* gas-phase reaction InCl2(NiPr2) → InHCl2 + iPrN=CMe2: ωB97M-V//PBE0-D3(BJ) (remark: not checked against measurements) reaction enthalpy at 298 K 73.9 kJ mol⁻¹, reaction Gibbs energy, Δ$_r$G, at T = 298 K and p = 1 bar 18 kJ mol⁻¹, reaction Gibbs energy, Δ$_r$G, at T = 500 K and p = 1 bar -22 kJ mol⁻¹, reaction Gibbs energy, Δ$_r$G, at T = 700 K and p = 1 bar -62 kJ mol⁻¹
* Al (Fm$\bar{3}$m), Ti-F pair (Ti on Al's site and F off-centre on a vacant Al site), 108-site supercell: RPBE on rescaled r2SCAN geometries (remark: not checked against measurements; takes r2SCAN's k-mesh correction, which is too large for this functional; may include binding to the vacancy beside F; the interaction reaches far, so further shells and periodic images may matter; may not be converged with the k-mesh; only an order of magnitude, with no vibrational entropy) log₁₀ K$_{pair}$ at 100 °C (dilute-limit equilibrium ratio of pair concentration to the product of isolated-solute concentrations, all per host atom) 2.5, log₁₀ K$_{pair}$ at 400 °C (dilute-limit equilibrium ratio of pair concentration to the product of isolated-solute concentrations, all per host atom) 1.9
* HCN adsorbate on (021)-oriented C49 TiSi$_2$ terminated by its Si plane (lattice constants a < c < b): RPBE//rev-vdW-DF2 (remark: the same calculation in rev-vdW-DF2 missed its lab check on binding energies) harmonic free energy of adsorption at 10 Pa and 200 °C 0.15 eV, harmonic free energy of adsorption at 10 Pa and 300 °C 0.42 eV, harmonic free energy of adsorption at 10 Pa and 400 °C 0.68 eV
* the reaction CH3CHCH* → CH3CCH* + H* on Si-terminated NbSi2(10-12): harmonic transition-state theory on rev-vdW-DF2 (remark: this method missed its lab check on barriers) log10(k$_f$/s⁻¹) at 200 °C 6.3, log10(k$_f$/s⁻¹) at 300 °C 7.3, log10(k$_f$/s⁻¹) at 400 °C 8.0, 300 °C reverse rate constant per site at unit coverages, log10(k/s⁻¹) 5.8